Calculated properties

Crystal & Space group & Case & Method & Remark & Result \\
\hline
tetragonal LuOs$_2$Si$_2$ & I4/mmm & r2SCAN structure & PBEsol + Boltzmann transport with a constant relaxation time & the same calculation in r2SCAN missed its lab check on Hall coefficients for a constant mean free path & ordinary R$_H$ (B ∥ a, B → 0, 295 K) 1.56 ×10⁻¹⁰ m³/C; initial slope dρ_H/dB of the ordinary Hall resistivity at 295 K for B ∥ c (negative if electron-like) 3.38 ×10⁻¹⁰ m³/C; ordinary R$_H$ at 295 K (low-field limit, directional average, negative if electron-like) 2.17 ×10⁻¹⁰ m³/C \\
LaPtAl & Pnma & r2SCAN structure, axes b < a < c & HSE06 + Boltzmann transport with a constant mean free path & the same calculation in r2SCAN missed its lab check; the mean Hall coefficient's sign depends on the scattering that is assumed & ordinary R$_H$ (B ∥ a, B → 0, 295 K) 0.470 ×10⁻¹⁰ m³/C; 295 K ordinary Hall coeff. (low field, B along b, − for electrons, + for holes) -13.8 ×10⁻¹⁰ m³/C; initial slope dρ_H/dB of the ordinary Hall resistivity at 295 K for B ∥ c (negative if electron-like) 2.50 ×10⁻¹⁰ m³/C; ordinary R$_H$ at 295 K (low-field limit, directional average, negative if electron-like) -3.61 ×10⁻¹⁰ m³/C \\